DFT results

[r2SCAN meta-GGA] Sc₄Bi₃Se [Cmmm]: plasma frequency = 3.2 eV, RMS Fermi speed = 0.54 ×10⁶ m/s, N_↑(EF) + N_↓(EF) = 0.34 per eV per atom, electron–phonon coupling constant λ = 0.24, transport e-ph coupling strength (λtr) = 0.30, energy below which phonons contribute 50% of the transport coupling constant λtr = 18 meV
[DFT (PBEsol)] UBi [R3̄m]: majority-spin plasma energy = 0.90 eV, majority-spin electronic density of states N_↑(EF) = 1.35 per eV per atom, electron-phonon coupling strength in the majority-spin channel = 0.057, majority-spin transport electron-phonon coupling constant = 0.068, ħω_p (minority spin) = 2.0 eV, minority-spin DOS at EF = 0.17 per eV per atom
[PBEsol with spin–orbit coupling] Ca3AuIn3Ge2 [P-62m]: plasma frequency = 2.9 eV, RMS Fermi speed = 0.62 ×10⁶ m/s, ħω_ln = 13 meV, root-mean-square phonon energy ħω_2 weighted by electron–phonon coupling = 16 meV, product λ⟨ω²⟩ of electron-phonon coupling strength and mean-square phonon energy = 40 meV², median phonon energy weighted by α²F(ω)/ω = 13 meV
[PBEsol with spin–orbit coupling] LaPtAgAl₂ [P4/nmm]: plasma frequency = 4.0 eV, RMS Fermi speed = 0.45 ×10⁶ m/s, N_↑(EF) + N_↓(EF) = 0.61 per eV per atom, electron–phonon coupling constant λ = 0.51, transport e-ph coupling strength (λtr) = 0.53, energy below which phonons contribute 50% of the transport coupling constant λtr = 10 meV
[r2SCAN meta-GGA] Ta₂Te₃ [C2/m]: plasma frequency = 1.6 eV, RMS Fermi speed = 0.29 ×10⁶ m/s, N_↑(EF) + N_↓(EF) = 0.33 per eV per atom, electron–phonon coupling constant λ = 0.49, transport e-ph coupling strength (λtr) = 0.48, energy below which phonons contribute 50% of the transport coupling constant λtr = 8.9 meV
[r2SCAN meta-GGA] ZrAuGa [P6̄m2]: ωp (E ∥ a) = 2.4 eV, Drude plasma energy ħω_p in the c direction = 1.9 eV
[r2SCAN meta-GGA] Ca₂Ni₂Zn₃ [C2/m]: plasma frequency = 4.6 eV, RMS Fermi speed = 0.52 ×10⁶ m/s, ħω_ln = 14 meV, root-mean-square phonon energy ħω_2 weighted by electron–phonon coupling = 16 meV, product λ⟨ω²⟩ of electron-phonon coupling strength and mean-square phonon energy = 88 meV², median phonon energy weighted by α²F(ω)/ω = 14 meV
[r2SCAN meta-GGA] Ti₂GaC MAX phase: ωp (E ∥ a) = 4.5 eV, Drude plasma energy ħω_p in the c direction = 1.9 eV